intermetallic Sc₂MgRh₄Al [P4/mmm] by r²SCAN → maximum ρλ over the transport axes 15.4 ×10⁻¹⁶ Ω m²
calcium rhodium platinum germanide Ca₂RhPt₃Ge₄ [P-4m2] by r²SCAN → maximum ρλ over the transport axes 88.0 ×10⁻¹⁶ Ω m²
Zr8C4N3 [C2/m] by r²SCAN → maximum ρλ over the transport axes 24.0 ×10⁻¹⁶ Ω m²
lanthanum cobalt rhodium arsenide La₂Co₃RhAs₄ [P-4m2] by r²SCAN → maximum ρλ over the transport axes 43.9 ×10⁻¹⁶ Ω m²